Simulation summary

Calculations on the Hf–Ca complex (Hf_Al–Ca_Al) in AlN (charge -1, spin 1/2, about C1 symmetry, nucleus: Al with 4 N at 1.81 to 1.90 Å, 3.29 Å from the atom with the most spin) with HSE06 (remark: the isotropic part lacks core polarization) yield an a_iso(²⁷Al) of 34.4 MHz and a ²⁷Al anisotropic hyperfine constant b (A∥ = a + 2b) of 1.66 MHz.
With PBEsol on HSE06 geometries, we obtain for Nb on Al's site in alpha-Al2O3 (space group R-3c) (charge +1, spin 1/2, about C1 symmetry, nucleus: Al with 6 O at 1.84 to 1.99 Å, 3.54 Å from the atom with the most spin) (remark: the isotropic part lacks core polarization) an a_iso(²⁷Al) of 26.1 MHz and a ²⁷Al anisotropic hyperfine constant b (A∥ = a + 2b) of 1.74 MHz.